DFT results

Task: estimate the rev-vdW-DF2 result for 4-atom Au cluster on the clean buckled-dimer Si(100)-p(2×2) surface (most stable cluster geometry obtained, surface reaction not included) (remark: the same calculation in r2SCAN+rVV10 missed its lab check; may include a change of the surface itself; rests on an intact structure that is metastable against reacting with the surface).
Answer: cluster binding energy per atom vs. separated adatoms on the surface (positive = bound) 0.03 eV and E_(N−1) + E1 − EN (adsorbed clusters and isolated adatom) 0.17 eV

Q: What does hybrid DFT (HSE06) give for oxygen interstitial (O_i) in amorphous InGaZnO4 (at a site where it rests at charge 0 as a peroxide ion, with O bonded to In at 2.15 Å, Ga at 2.20 Å, In at 2.30 Å, and O bonded to Ga at 1.95 Å, Zn at 2.13 Å, Fermi level at the conduction band minimum, against ½O2) (remark: a learned potential made the glass; not checked against measurements, and a related check on crystals missed; one site in one model; includes a lasting rearrangement of the glass)?
A: The defect formation energy, q = -2 is -0.52 eV.

Task: estimate the RPBE result for a single Cu adatom on Mo(110) with Ge in a quarter of its top layer (remark: the same calculation in r2SCAN+rVV10 missed its lab check on metal adatoms; the added element's arrangement is assumed).
Answer: adsorption energy referenced to the isolated gas-phase atom (negative if bound) -2.665 eV

Q: What does r2SCAN + T-matrix and Boltzmann transport give for interstitial P in cubic BAs (space group F-43m) (charge -1, no free-carrier scattering) (remark: this method missed its lab check on dopants that give free carriers)?
A: The κ_lat(300 K) at a defect concentration of 1×10¹⁷ cm⁻³ is 1410 W/mK, the lattice thermal conductivity at 300 K for a defect concentration of 1 × 10¹⁸ cm⁻³ is 1120 W/mK, the κph (T = 300 K, n_def = 1 × 10¹⁹ cm⁻³) is 445 W/mK, the kph (300 K, defect conc. 1e20 cm⁻³) is 128 W/mK and the κ_lat(300 K) at a defect concentration of 1×10²¹ cm⁻³ is 52.7 W/mK.

Task: estimate the optB88-vdW//rev-vdW-DF2 result for the dissociation of adsorbed SiCl3OCH(CH3)2 into adsorbed SiCl2OCH(CH3)2 and adsorbed Cl on the Si-terminated (021) surface of C49-TiSi2 (indexed with a < c < b) (remark: not checked against measurements).
Answer: ΔE_rxn (species adsorbed separately) -1.09 eV

Q: What does optB88-vdW//rev-vdW-DF2 give for Al(N(CH3)2)Br* → AlBr* + N(CH3)2* on the Al-terminated γ-TiAl(110) surface (remark: this method puts whole depositions too far uphill)?
A: The ΔE_rxn (species adsorbed separately) is 0.44 eV.

Task: estimate the DFT (r2SCAN) result for the Σ17 (223) twin boundary in B20 CoSi (remark: r2SCAN probably overstates its magnetism; a lower structure may exist).
Answer: closest Co-Co contact distance 2.41 Å, Co-Si distance of closest approach 2.16 Å and closest Si-Si contact distance 2.40 Å

Q: What does optB88-vdW//rev-vdW-DF2 give for adsorbed SiBr2Cl2 on Si-terminated tetragonal MoSi2(112) (remark: the same calculation in rev-vdW-DF2 missed its lab check on binding energies)?
A: The Gibbs adsorption energy within the harmonic approximation at 200 °C and 10 Pa is 0.70 eV, the Gibbs adsorption energy within the harmonic approximation at 300 °C and 10 Pa is 0.96 eV and the Gibbs adsorption energy within the harmonic approximation at 400 °C and 10 Pa is 1.21 eV.